{"formula": "wurtzite LiBr", "xc": "Kwant, on bands from HSE06 with spin-orbit coupling", "remark": "or more", "zero-bias tunnelling resistance-area product R0A [log₁₀ of Ω cm²]": 5}
{"formula": "ScRu₄Ga₃", "sg": "Pmmm, no. 47", "xc": "DFT-r2SCAN", "bulk modulus K [GPa]": 198}